Simulation summary

| compound | symmetry | system | functional | ΔE relative to the R3 ordered structure (75% unlike pairs) [meV atom⁻¹] |
|---|---|---|---|---|
| rhombohedral AlScGa2O6 | R3, rhombohedral | R3 order with 100% unlike pairs | SevenNet-0 (machine-learned potential) | 0.279 |